We ran r²SCAN+rVV10 on an O atom (in C7H17HfN2O2; bonded to C and Hf; one of 2 alike) of the adsorbed product of the step O-Hf(NEtMe)3* + HCOOH → O-Hf(NEtMe)2(O2CH)* + HNEtMe (earlier: Hf(NEtMe)4 binds at O-H and loses NEtMe as HNEtMe) on (101) surface of α-cristobalite SiO<sub>2</sub> with a single-silanol density of 4.9 nm⁻² (adsorbed at an areal density of 0.61/nm²) (remark: the product may have lower forms) and found that its bond length O-C is 1.27 Å, its bond length O-Hf is 2.23 Å and its height above the adsorbate-free surface's top heavy atom is 2.8 Å.